Computed values

- GaRh₅Ti₄ in P4/mmm, tetragonal: r2SCAN ρλ figure of merit along the worst transport axis 106 ×10⁻¹⁶ Ω m²
- Zn₈TiHf₃ in P3m1, trigonal: r2SCAN ρλ figure of merit along the worst transport axis 58.7 ×10⁻¹⁶ Ω m²
- CuPt₄Pd₄ in I4/mmm, tetragonal: r2SCAN ρλ figure of merit along the worst transport axis 7.14 ×10⁻¹⁶ Ω m²
- IrRu₂La₆ in C2/m, monoclinic: r2SCAN ρλ figure of merit along the worst transport axis 34.3 ×10⁻¹⁶ Ω m², transport spin polarisation 5 %
- Cu₃Ni₁₂Mn in P4/mmm, tetragonal: r2SCAN ρλ figure of merit along the worst transport axis 11.1 ×10⁻¹⁶ Ω m², transport spin polarisation 47 %
- GaPd₂Pr in Pnma, orthorhombic: r2SCAN ρλ figure of merit along the worst transport axis 26.9 ×10⁻¹⁶ Ω m²
- TiNbIrPt in Pmmm: r2SCAN ρλ figure of merit along the worst transport axis 6.88 ×10⁻¹⁶ Ω m²
- Zr3Ru4Zn in R-3m: r2SCAN ρλ figure of merit along the worst transport axis 17.7 ×10⁻¹⁶ Ω m²
- Ga₂YSi in P4/mmm, tetragonal: r2SCAN ρλ figure of merit along the worst transport axis 10.4 ×10⁻¹⁶ Ω m²
- GaIrMn in P6̄2m, hexagonal: r2SCAN ρλ figure of merit along the worst transport axis 34.0 ×10⁻¹⁶ Ω m²
- Zn2InGa in Cmcm: r2SCAN ρλ figure of merit along the worst transport axis 11.3 ×10⁻¹⁶ Ω m²
- BiInMg₂ in P4/mmm, tetragonal: r2SCAN+rVV10 ρλ figure of merit along the worst transport axis 12.0 ×10⁻¹⁶ Ω m²